First-principles data

r2SCAN+rVV10 run on zinc-blende InP, substitutional Ir on the In site (Ir_In) finished: iridium Bader net charge at a total defect charge of +2 = -0.12 e, iridium Bader net charge at a total defect charge of +1 = -0.13 e, iridium Bader net charge at a total defect charge of 0 = -0.18 e, iridium Bader net charge at a total defect charge of -1 = -0.25 e
r2SCAN meta-GGA run on wurtzite AlN, substitutional Ir on the Al site (Ir_Al) finished: iridium Bader net charge at a total defect charge of -4 = -1.21 e
r2SCAN meta-GGA run on wurtzite GaN (P63mc), Ir on Ga's site finished: iridium Bader net charge at a total defect charge of +2 = 1.32 e, iridium Bader net charge at a total defect charge of +1 = 1.11 e, iridium Bader net charge at a total defect charge of 0 = 0.87 e, iridium Bader net charge at a total defect charge of -1 = 0.59 e
r2SCAN+rVV10 run on 2H-WSe2, substitutional Ir on the W site (Ir_W) (remark: this charge state isn't settled) finished: iridium Bader net charge at a total defect charge of +2 = 0.06 e, iridium Bader net charge at a total defect charge of -2 = -0.02 e
r2SCAN meta-GGA run on wurtzite ZnO (P63mc), Ir on Zn's site finished: iridium Bader net charge at a total defect charge of +3 = 1.88 e, iridium Bader net charge at a total defect charge of +2 = 1.61 e, iridium Bader net charge at a total defect charge of +1 = 1.23 e, iridium Bader net charge at a total defect charge of 0 = 0.88 e
r2SCAN meta-GGA run on diamond-cubic Ge (#227), substitutional Ir (Ir_Ge) finished: iridium Bader net charge at a total defect charge of +1 = -0.67 e, iridium Bader net charge at a total defect charge of 0 = -0.75 e, iridium Bader net charge at a total defect charge of -1 = -0.81 e
r2SCAN+rVV10 run on Ir(111) with an adatom, added Ir atom (originally bonded to 3 Ir) carrying 2 acac, 1.59 nm² slab cell finished: QTAIM charge of the Ir atom = 0.57 e, Q_Bader(ligands, total) = -1.05 e, distance the Ir atom is displaced outwards = 0.00 Å, minimum Ir-surface bond length = 2.45 Å, number of bonds anchoring the iridium atom to the surface that remain = 3
r2SCAN meta-GGA run on ZrO2 (#137), substitutional Ir on the Zr site (Ir_Zr) (remark: this charge state isn't settled) finished: iridium Bader net charge at a total defect charge of +1 = 2.11 e